Simulation summary

wurtzite ClLi, (0001) plane strained biaxially by -0.8%; DFT (PBEsol); strain normal to the (0001) plane: 0.903 %
hexagonal ordered Ta0.5Nb0.5Co2 in P-6m2, (0001) plane strained biaxially by +2%; DFT (PBEsol); strain normal to the (0001) plane: -1.529 %
trigonal SSe3TiW in P3m1, (0001) plane strained biaxially by +2%; PBE+D3(BJ); strain normal to the (0001) plane: -0.750 %
epsilon-InSe, (0001) plane strained biaxially by -0.8%; PBE+D3(BJ); strain normal to the (0001) plane: 0.625 %
rhombohedral AlN5Sc2Y2 in R3m, (0001) plane strained biaxially by +2.25%; DFT (PBEsol); strain normal to the (0001) plane: -1.078 %
hexagonal Se4TaW in P-6m2, (0001) plane strained biaxially by +0.5%; rev-vdW-DF2; strain normal to the (0001) plane: -0.190 %
rhombohedral ordered Sn0.5Ge0.125Si0.375 in R3m, (0001) plane strained biaxially by -1%; DFT (PBEsol); strain normal to the (0001) plane: 0.699 %
hexagonal BiC2V in P63mc, (0001) plane strained biaxially by -2.4%; PBE+D3(BJ); strain normal to the (0001) plane: 1.522 %
δ-Sb2Te, (0001) plane strained biaxially by -1%; PBE+D3(BJ); strain normal to the (0001) plane: 1.132 %
rhombohedral KLiO6Ta2 in R3, (0001) plane strained biaxially by +1.2%; DFT (PBE); strain normal to the (0001) plane: -0.893 %
rhombohedral GaInMgO4 in R3m, (0001) plane strained biaxially by -1.5%; DFT (PBEsol); strain normal to the (0001) plane: 1.438 %
Sc5In2N7 in R-3m, +0.75% biaxial strain in the (0001) plane; DFT (PBE); strain normal to the (0001) plane: -0.359 %
trigonal ordered Cd0.5Zn0.5O in P3m1, (0001) plane strained biaxially by -1%; DFT (PBEsol); strain normal to the (0001) plane: 0.964 %
tetradymite-type Sb2SeTe2 in R-3m, +1.5% biaxial strain in the (0001) plane; PBE+D3(BJ); strain normal to the (0001) plane: -1.643 %
rhombohedral AsGaIn3P3 in R3m, (0001) plane strained biaxially by +1%; DFT (PBEsol); strain normal to the (0001) plane: -0.569 %
trigonal ReS3TeZr in P3m1, (0001) plane strained biaxially by +1.2%; PBE+D3(BJ); strain normal to the (0001) plane: -0.528 %